First-principles data

bare Cu(110), reaction MoCl5 → MoCl4* + Cl* at a full inhibitor layer of aniline (bound by aniline → C6H6N* + ½ H2; 3.7 per nm²), less one molecule per cell,, 1.08 nm² cell, gas at 10 Pa / transition-state theory on r2SCAN+rVV10 (remark: not checked against measurements; other bonds change too; the inhibitors move aside, over an unknown barrier; with estimated vibrations) / Arrhenius activation energy for reaction from the adsorbed state (400 °C): 0.23 eV / log10 of the frequency factor for reaction of the adsorbed molecule in s⁻¹ at 400 °C: 13.2 / log10(k/s⁻¹) from the adsorbed state at 400 °C: 11.5 / base-10 logarithm of the reverse rate coefficient in s⁻¹ at 400 °C: 10.6 / log10 of the gross forward rate per site in s⁻¹ at 400 °C, not corrected for the reverse reaction: 4.1
clean W(110) surface, reaction [C4H9S]* + MoF6 → F* + [C4H9S]MoF5* at a full inhibitor layer of butanethiol (bound by BuSH → C4H9S* + ½ H2; 6.1 per nm²), 1.48 nm² surface unit cell, gas-phase pressure of 10 Pa / transition-state theory on r2SCAN+rVV10 (remark: not checked against measurements; each molecule is taken to wait as the bound ion; from a constrained structure, not a true saddle; the adsorbed precursor is ionized, so this holds only at about one per cell; the product can fall back, so it assumes a further step that takes 1 s; the top may be a constrained point on the way into the layer; with estimated vibrations) / log10 of the site-normalised net rate (s⁻¹) at 250 °C, parallel reactions not considered: -8.3 / log10 of the site-normalised net rate (s⁻¹) at 400 °C, parallel reactions not considered: -6.7 / log10 of the site-normalised net rate (s⁻¹) at 550 °C, parallel reactions not considered: -7.4
amorphous HfO₂ with 6.7 OH/nm², reaction C8H18O3P* + H2O → OctPO3H2 + OH* at a full inhibitor layer of octylphosphonic acid (bound by OctPO3H2 + OH* → PC8H17O3* + H* + H2O; 5.0 per nm²), 1.19 nm² surface unit cell, gas-phase pressure of 10 Pa / transition-state theory on r2SCAN+rVV10 (remark: this method missed its lab check on layers' densities and losses; a higher saddle may lie on the way; an unconfirmed saddle; one patch of a glass that a learned potential made; other bonds change too; the top comes before the co-reactant splits; with estimated vibrations) / Arrhenius activation energy for reaction from the adsorbed state (250 °C): 0.87 eV / log10 of the frequency factor for reaction of the adsorbed molecule in s⁻¹ at 250 °C: 15.0 / log10(k/s⁻¹) from the adsorbed state at 250 °C: 6.7 / base-10 logarithm of the reverse rate coefficient in s⁻¹ at 250 °C: 12.1 / log10 of the reactive sticking probability at 250 °C: -10.2
bare Ru(0001), reaction [C2H3O2]* + Ru(acac)3 → acac* + [C2H3O2]Ru(acac)2* (Ru(acac)3 = tris(acetylacetonato)ruthenium) at a full inhibitor layer of acetic acid (bound by AcOH → C2H3O2* + ½ H2; 7.6 per nm²), less one molecule per cell,, 1.57 nm² cell, gas at 10 Pa / transition-state theory on rev-vdW-DF2//r2SCAN+rVV10 (remark: not checked against measurements; from a constrained structure, not a true saddle; its electronic state is in doubt; with estimated vibrations) / log10(k/s⁻¹) from the adsorbed state at 250 °C: -49.0
methylated amorphous SiO₂ with 2.8 Si-CH₃/nm² and 1.4 OH/nm² (model of SiOCH), reaction [C2H3O2]* + Ru(acac)2(CO)2 → [C2H3O2]Ru(acac)2(CO)* + CO (Ru(acac)2(CO)2 = bis(acetylacetonato)dicarbonylruthenium) at a full inhibitor layer of acetic acid (bound by AcOH + OH* → C2H3O2* + H2O; 0.7 per nm²), in-plane cell area 1.45 nm² / HSE06-D3(BJ)//r2SCAN+rVV10 (remark: not checked against measurements; crowded by its periodic images; one patch of a glass that a learned potential made; the slab may have a lower form) / activation barrier relative to the adsorbed state: 2.82 eV
bare TiN(100), tricarbonyl(cycloheptatriene)molybdenum adsorbed on a full inhibitor layer of trimethoxy(propyl)silane (bound by Si(nPr)(OMe)3 → SiC5H13O2* + CH3O*; 1.7 per nm²), 1.78 nm² cell, gas at 10 Pa / transition-state theory on r2SCAN+rVV10 (remark: not checked against measurements; with estimated vibrations) / lg θeq for molecular adsorption at 250 °C, with no reactions considered: -5.4
wurtzite CoO(0001) with 5.7 bridging OH per nm² (a model of cobalt's native oxide), reaction O-H* + MoO2Br2 → O-MoO2Br* + HBr, 1.40 nm² cell / r2SCAN+rVV10 (remark: not checked against measurements; other bonds change too) / overall energy change of reaction from isolated reactants to isolated products: -1.23 eV
(110)-oriented silicon terminated with one hydrogen per topmost surface atom, reaction Si-H* + MoOCl4 → Si-Cl* + MoHOCl3, in-plane cell area 1.25 nm² / r2SCAN+rVV10 (remark: not checked against measurements) / overall energy change of reaction from isolated reactants to isolated products: -0.20 eV
a-Si₃N₄ with 4.3 NH₂/nm² and 4.3 NH/nm², Mo(C6H6)2 adsorbed on a full inhibitor layer of acetylacetone (enol) (bound by Hacac + NH2* → C5H7O2* + NH3; 3.4 per nm²), less one molecule per cell,, in-plane cell area 1.16 nm² / optB88-vdW//r2SCAN+rVV10 (remark: not checked against measurements; a structure isn't fully relaxed; one patch of a glass that a learned potential made; the slab has a lower form) / molecular adsorption energy, E(surface + molecule) − E(surface) − E(molecule): -0.91 eV